Calculated properties

According to LDA, N4 O2 Ti3 Zr1 (Cm) (remark: doubtful: it includes the strain energy of another functional's geometry) has a formation enthalpy of -2.34 eV atom⁻¹.
According to HSE06, Ru2 V1 Zn1 (P4/mmm) (pressurized to 4 GPa) has an average DOS within approximately ±0.2 eV of the Fermi level of 0.456 states/eV per atom and an average band velocity magnitude at EF of 4.790 10⁵ m/s.